DFT results

Compound  Space group  Functional  Energy of mixing ΔE_mix (reference states: Ni3ZnO7 and Ni3CdO7, both in space group R-3) [meV/atom]
Ni6ZnCdO14  No. 146  DFT-HSE06  13.34